1. 4H-silicon carbide, C–Cl complex (C_Si–Cl_C), 4H polytype, charge 0, spin 1/2, on the hexagonal site of C and the quasi-cubic site of Si, about Cs symmetry, nucleus: C with 4 Si at 1.88 to 1.89 Å, 4.4 Å from the atom with the most spin: PBEsol on HSE06 geometries ¹³C Fermi contact term a 27.1 MHz, ¹³C anisotropic hyperfine parameter b (A∥ = a + 2b) 1.32 MHz, atomic spin population (Voronoi partitioning) 0.016 electrons
2. C (carbon) (#227), Mg–Sn complex (Mg_C–Sn_C), charge +1, spin 1/2, about Cs symmetry, nucleus: C with 4 C at 1.52 to 1.55 Å, 4.76 Å from the atom with the most spin, mean of 2 alike: DFT-HSE06 ¹³C Fermi contact term a 6.25 MHz, ¹³C anisotropic hyperfine parameter b (A∥ = a + 2b) 1.82 MHz, atomic spin population (Voronoi partitioning) 0.012 electrons, s contribution to the site's PAW-sphere spin magnetisation 0.001 electrons, PAW-sphere p spin population of the atom 0.009 electrons